Calculated properties

Crystal; Symmetry; Case; Method; Remark; Result; measured
trigonal HfSiC2; No. 156; (11-20) in-plane biaxial strain of -1.5%; r2SCAN; -; atomic volume 13 Å^3/atom; -
trigonal InGaSc2N4; No. 156; P3m1 site ordering, fraction of unlike pairs = 10%; PBEsol; -; "calculated density 4.995 g cm⁻³; average nearest-neighbour interatomic distance 2.048 angstrom; cell parameter a 3.436 angstrom; c-axis length 21.49 angstrom"; -
monoclinic In4AlGaAs2Sb4; No. 8; (010) in-plane biaxial strain of +1%; r2SCAN; doubtful: the gap is so narrow that the bands may be crossed or inverted; calculated electronic band gap 0.1 eV; -
Ga5P2As2Sb; Cm; -; PBEsol+D3(BJ); -; calculated electronic band gap 0.5 eV; -
WAsI; P-6m2; at 2 GPa; SCAN; -; D(EF) 0.762 states/eV per atom; -
Pt2PdNiSi4; Pm; +2% biaxial strain in the (001) plane; PBEsol; -; "largest Si–ligand distance in the first coordination shell 2.764 angstrom; perpendicular strain ε⊥ along the (001) normal -1.960 %"; -
cubic K3TeF; No. 221; (001) in-plane biaxial strain of +1.2%; PBEsol; -; electron band mass 0.27 m₀; -
cubic Cs2FeCdGe6N6; No. 225; -; LDA; -; atomic volume 28 Å^3/atom; -
monoclinic LiNbO3; No. 12; -; PW91; -; calculated electronic band gap 3.7 eV; LiNbO3 (trigonal, R3c): band gap = 4.0 eV
rhombohedral GeSi13; No. 160; -; PBEsol; -; electron band mass 0.26 m₀; -
cubic HfOs; No. 221; -; r2SCAN; without LO-TO splitting; maximum zone-center phonon frequency (no LO-TO splitting) 154 cm^-1; -
MoSeTe; -; isolated sheet; PBEsol; -; EA 3.7 eV; -
B1 CaS; -; (001) in-plane biaxial strain of -1.5%; PBE; -; total (electronic + ionic) dielectric constant 12; unstrained CaS (Fm-3m): static permittivity = 9.3
HfVSiGe; Pmm2; -; PET-OMAD-S (machine-learned potential); -; atomic volume 16 Å^3/atom; -
monoclinic Mg2TiSiO6; No. 8; -; AM05; -; lowest zone-center optical phonon frequency (negative if imaginary) 116.3 cm^-1; -
orthorhombic EuAl2Se4; No. 66; -; PBE+U; -; E_form -1.5 eV per atom; -